Simulation summary

VSn4S9Se [P3m1, trigonal] was studied in PBE+D3(BJ), where its a-axis lattice constant equals 3.609 Å, its lattice parameter c equals 28.83 Å, its ρ_calc equals 4.562 g/cm3 and its average nearest-neighbor distance ⟨dNN⟩ equals 2.545 Å. ScHfCo4 [F-43m, cubic] was studied in GGA-PBEsol, where its a-axis lattice constant equals 6.763 Å, its ρ_calc equals 9.859 g/cm3 and its average nearest-neighbor distance ⟨dNN⟩ equals 2.526 Å.